DFT results

crystal	symmetry	functional	ΔH_f [eV atom⁻¹]
CoPt3Sb8	R-3, No. 148	DFT (r2SCAN)	-0.39